Simulation summary

[r2SCAN+rVV10] Pr2Co2I in P63/mmc, #194, (10-10) slab, Co2I-terminated, with 4 Pr beneath: vertical relaxation of surface cobalt (negative towards the centre of the slab) = -0.22 Å, vertical relaxation of surface iodine (negative towards the centre of the slab) = 0.16 Å
[DFT-r2SCAN] Ca5Si2O8(CO3) in P21/c, #14, (10-1) slab, terminated by 2 Ca, with CaO2 beneath: vertical relaxation of surface calcium (negative towards the centre of the slab) = -0.17 Å
[DFT-r2SCAN] LaNi2AsN in Cmcm, (112) surface, ending in Ni over As: vertical relaxation of surface nickel (negative towards the centre of the slab) = -0.41 Å
[DFT-r2SCAN] Y6Co2Zn in Immm, #71, (101) slab, terminated by a half-occupied layer of Zn, with YCo beneath: vertical relaxation of surface zinc (negative towards the centre of the slab) = -0.56 Å
[DFT-r2SCAN] phase III TlNO3, (010) slab, terminated by a half-occupied layer of Tl, with O, N2O4, O, 2 Tl and O beneath: vertical relaxation of surface thallium (negative towards the centre of the slab) = -0.20 Å
[DFT-r2SCAN] Pd3Ge in Cmcm, #63, (010) slab, Pd-terminated, with 2 Pd beneath: vertical relaxation of surface palladium (negative towards the centre of the slab) = -0.12 Å
[DFT-r2SCAN] BaCuSeF in P4/nmm, #129, (100) slab, BaCuSeF-terminated, with BaCuSeF beneath: vertical relaxation of surface barium (negative towards the centre of the slab) = -0.05 Å, vertical relaxation of surface copper (negative towards the centre of the slab) = -0.71 Å, vertical relaxation of surface selenium (negative towards the centre of the slab) = 0.06 Å, vertical relaxation of surface fluorine (negative towards the centre of the slab) = 0.21 Å
[DFT-r2SCAN] Ca3Ti2O7 in Cmc21, (110) surface, ending in O (out of CaO) over Ca (out of CaO) and O: vertical relaxation of surface oxygen (negative towards the centre of the slab) = -0.25 Å